Computed values

formula & symmetry & case & functional & remark & result \\
\hline
V5Mo2 & I4/mmm & - & DFT (PBEsol) & - & lowest zone-center optical phonon frequency (negative if imaginary) 48.29 cm-1 \\
Pb$_3$CaTe$_4$ & Cmmm & - & PET-MAD-S 1.6 (machine-learned potential) & - & lowest zone-center optical phonon frequency (negative if imaginary) 27.54 cm-1 \\
Rb2MnCl4Br2 & I4/mmm & - & r2SCAN meta-GGA & doubtful & harmonic average of the effective mass of holes over crystal directions 1.344 mₑ \\
Mg3CdPd6Si2 & R3m & - & optB88-vdW & - & N(E) within ~0.4 eV of E$_F$ 0.273 states/eV per atom \\
SrHOI & P6$_3$mc & - & r2SCAN meta-GGA & without LO-TO splitting & maximum zone-center phonon frequency (no LO-TO splitting) 3718 cm-1 \\
VAu & P4/nmm & - & MACE-MPA-0 (machine-learned potential) & without LO-TO splitting & maximum zone-center phonon frequency (no LO-TO splitting) 168 cm-1 \\
RuCo2Al3 & P4/mmm & - & DFT (PBEsol) & - & ρλ along the c-axis 19.48 10⁻¹⁶ Ω m² \\
AlVO$_4$ & Fd$\bar{3}$m & - & DFT (PBEsol) & - & lowest zone-center optical phonon frequency (negative if imaginary) 142.8 cm-1; average electronic part of the relative permittivity 4.341; polarization-averaged long-wavelength refractive index 2.083; refractive index difference n$_e$ − n$_o$ 0.000 \\
Ba$_2$Zn$_4$AlGaSn$_2$ & Amm2 & - & optB88-vdW & doubtful: it includes the strain energy of another functional's geometry & formation enthalpy -0.4 eV per atom \\
KLaPbF6 & P3 & - & DFT (PBEsol) & - & formation enthalpy -3.3 eV per atom \\
Tl$_2$Ga$_2$Se$_3$Te & R3m & - & rVV10 & - & formation enthalpy -0.3 eV per atom \\
K$_2$HfH$_6$ & P$\bar{6}$2m & - & BLYP & without LO-TO splitting & maximum zone-center phonon frequency (no LO-TO splitting) 1381 cm-1 \\
Zr2S & P63/mmc & - & DFT (PBEsol) & - & lowest zone-center optical phonon frequency (negative if imaginary) 77.82 cm-1 \\
CuCdZn$_5$Se$_7$ & R3m & - & HSE06 hybrid DFT & - & N(E) within ~0.4 eV of E$_F$ 0.182 states/eV per atom \\
Ta$_4$Mo & R$\bar{3}$m & uniaxial strain ε = +1.5% along [11$\bar{2}$0] & HSE06 hybrid DFT & - & N(E) within ~0.2 eV of E$_F$ 0.844 states/eV per atom; elastic strain energy 2.184 meV per atom; uniaxial stress (tension positive) 2.794 GPa \\
tetragonal perovskite PbTiO$_3$ & - & +0.75% shear deformation between [001] and [100] & DD-RSH-CAM & - & computed band gap E$_g$ 3.8 eV \\